First-principles data

- CdHgZn2Se4 (space group Pmm2): HSE computed largest energy gap near the Fermi level 1.296 eV, computed energy of the lowest unoccupied state relative to the highest occupied state 1.296 eV
- ScTlGeCl6, (11-20)-oriented slab, about 10 Å thick (on the ordered crystal's own axes): HSE electron affinity 3.02 eV
- LiNbO3-type ZnSnO3 (space group R3c), substitutional Ir on the Sn site (IrSn), 1 in 8: MS0 (remark: doubtful: it includes the strain energy of another functional's geometry) energy of substitution 4.27 eV
- SrGd2Al2O7 (space group I4/mmm), neutral O vacancy (site 2 of 3), 48-atom cell, from the pure elements: SevenNet-0+D3(BJ) (machine-learned potential) E_form 6.74 eV
- TiTa2Si4Ge2 (space group P1): PET-MAD-S 1.6 (machine-learned potential) E_mix (ref. TiTa2Ge6 and TiTa2Si6, both C222) 13.56 meV atom⁻¹
- SnZnS2, substitutional Cu on the Zn site (CuZn) in a sheet, 1 in 8: r2SCAN+D3(BJ)-ATM computed largest energy gap near the Fermi level 1.634 eV, computed energy of the lowest unoccupied state relative to the highest occupied state 0.285 eV
- ScCuIn (space group P-62m): r2SCAN+SOC (remark: doubtful: it includes the strain energy of another functional's geometry) enthalpy of formation -0.45 eV atom⁻¹
- V4N2PAs (space group P-6m2), substitutional O on the N site (O_N), 1 in 8: HSE energy of substitution -0.43 eV